Calculated properties

With r²SCAN, we obtain for NaHg2 [P6/mmm] an ε_2^inter(3 eV) of 11 and an ε_2^inter(5 eV) of 1.6.

Calculations on Heusler Ag2DyIn with r²SCAN yield an avg. Bader charge (Dy) of 1.55 e, an avg. Bader charge (Ag) of -0.73 e and an avg. Bader charge (In) of -0.09 e.

Calculations on orthorhombic B4NiTm [Pbam] with r²SCAN yield a worst-axis resistivity scaling figure of merit ρ_0 × λ of 34.6 ×10⁻¹⁶ Ω m².

Calculations on tetragonal Co8Fe [I4/mmm] with r²SCAN yield an avg. Bader charge (Fe) of 0.28 e and an avg. Bader charge (Co) of -0.03 e.

With r²SCAN, we obtain for tetragonal CuNi2 [I4/mmm] a mean Bader atomic volume of nickel of 10.8 Å³ and a mean Bader atomic volume of copper of 10.9 Å³.

With r²SCAN, we obtain for rhombohedral Co8ScZr3 [R3m] a shortest Co–Co bond length of 2.45 Å, a Zr–Co nearest-neighbor distance of 2.85 Å and a Sc–Co nearest-neighbor distance of 2.86 Å.

With r²SCAN, we obtain for Sc5MoN6 [C2/m] an elastic tensor component C44 of 177 GPa, an elastic tensor component C55 of 174 GPa, an elastic tensor component C66 of 172 GPa, an elastic tensor component C15 of -8.5 GPa, an elastic tensor component C25 of 3.4 GPa and an elastic tensor component C35 of -0.3 GPa.

With r²SCAN, we obtain for orthorhombic BaGa4Pt2Sr [Amm2] an ε_2^inter(0.5 eV) of 54, an ε_2^inter(0.75 eV) of 32, an ε_2^inter(1 eV) of 29, an ε_2^inter(1.25 eV) of 25, an ε_2^inter(1.5 eV) of 21 and an ε_2^inter(2 eV) of 14.